Crystal	Symmetry	Functional	Result
orthorhombic Ba₂ScBi₂	Ibam	r²SCAN+rVV10	44 component of the elastic stiffness tensor in Voigt notation 11.5 GPa; 55 component of the elastic stiffness tensor in Voigt notation 16.7 GPa; 66 component of the elastic stiffness tensor in Voigt notation 9.7 GPa
Ba3CaGa4	C2/m	r2SCAN	absolute value of eQV_zz/h at the gallium nucleus 19.2 MHz; frequency of the uppermost Ga NQR line 9.91 MHz
tetragonal Ca₄ScZn₅	P4/mmm	r2SCAN	CIELAB lightness 75; CIELAB a* (+ red, − green) -2; CIELAB b* -3; C* 4
monoclinic La₂RhGa₃	Cm	r2SCAN	free-carrier plasma energy without interband screening 3.10 eV; minimum Drude plasma frequency over polarization directions 2.28 eV; lowest plasmon frequency 13.09 eV; negative of the ratio of the real to the imaginary part of the permittivity at 633 nm 0.08; solar absorptance at zero transmittance 41 %; T_lum (film thickness 10 nm) 25 %
orthorhombic Mg₇Ga₅Sn	Imm2	r2SCAN	abs. cross section per particle volume (small sphere in water, 400–700 nm) 6.5 μm²/μm³; abs. cross section per particle volume (small sphere in water, 700–1350 nm) 1.5 μm²/μm³
rhombohedral Ac₂SiI₂	R-3m	r²SCAN+rVV10	ΔH_f -1.4 eV per atom
orthorhombic CuInSnSe₄	Imma	r²SCAN+rVV10	hole effective mass along [100] 0.52 m₀; m_h* (∥ b) 1.1 m₀; hole effective mass along c 1.1 m₀
tetragonal CsRb₂TeF	P4/mmm	r²SCAN+rVV10	ΔH_f -1.9 eV per atom